Calculated properties

According to r2SCAN+rVV10, MoCl5 adsorbed on a full inhibitor layer of benzenethiol (bound by PhSH → C6H5S* + ½ H2; 2.8 per nm²) on pristine (100) surface of TiN (1.78 nm² cell) has a shortest distance from the molecule's Cl to the surface's Ti of 2.42 Å.
According to r2SCAN+rVV10, MoCl5 adsorbed on a full inhibitor layer of butanethiol (bound by BuSH + OH* → C4H9S* + H2O; 2.7 per nm²), less one molecule per cell, on a-TiO2 with an OH site density of 4.1 sites/nm² (1.46 nm² cell) (remark: one patch of a glass that a learned potential made) has a shortest distance from the molecule's Cl to the surface's Ti of 2.38 Å, a closest Mo···S contact, Mo of the molecule to S of an inhibitor of 2.37 Å, a Δz of the precursor's Mo from the undisturbed layer's top heavy atom, positive above it of -0.2 Å and a total Bader charge of the adsorbed molecule of -0.41 e.